First-principles data

- Cd2Hg2Zn4P4Br3Cl (Fmm2): GGA-PBEsol volume 25 Å³ per atom
- (11-20) TaZrCN surface (P3m1, trigonal), 9.4 Å film: GGA-PBE work function 3.7 eV